Computed values

crystal & space group & case & functional & remark & result \\
\hline
pre-reaction complex of the gas-phase ligand exchange Sn(CH$_{3}$)Cl + Al(CH$_{3}$)$_{3}$ → Sn(CH$_{3}$)$_{2}$ + Al(CH$_{3}$)$_{2}$Cl & - & singlet spin state & PW6B95-D3(BJ)//ωB97X-D3(BJ) & not checked against measurements & relative enthalpy at 298 K (vs. separated reactants) -39.8 kJ mol⁻¹ \\
wurtzite ZnO & P6$_{3}$mc & Na interstitial defect (Na$_\text{i}$), +1 charge state, 1 × 10²⁰ defects per cm³, excluding scattering by free carriers, isotropic average & HSE06 (partly with r2SCAN force constants) + T-matrix and Boltzmann transport & the same calculation in r2SCAN missed its lab check on dopants that give free carriers; the defect's scattering is probably a little low & reduction in lattice thermal conductivity at room temperature 28 %; defect contribution to the thermal resistivity at room temperature 7.1 m K/kW \\